First-principles data

## Co (space group P63/mmc), cleavage through a sheet of Au on Co sites in the (0001) plane, 4.78 Au per nm² or 1 per 4 primitive cells of the plane, neutral cell, cut between atomic planes 1.98 Å apart, with Au on the relaxed surface after cleaving
DFT (PBEsol) results
Bader charge on Au: -0.58 e
nearest Au–Co separation: 2.498 Å
height of gold relative to the outermost substrate atom: 0.45 Å
magnetic moment on the Au atom: 0.08 μ_B

## Au substituted at the Ta position in non-crystalline Ni₅₀Ta₅₀, mean over sites
r2SCAN meta-GGA results
remark: a learned potential made the glass
Bader charge on the Au atom: -1.19 e
Bader volume of Au: 19.8 Å3
local magnetic moment of Au: 0 μ_B
d_min(Au–X), X = any neighbouring atom: 2.52 Å

## interstitially incorporated Au in amorphous La₂O₃, charge +3, mean over cells' lowest sites
r2SCAN meta-GGA results
remark: a learned potential made the glass
Bader charge on the Au atom: 0.99 e
net spin magnetization: 0.0 μ_B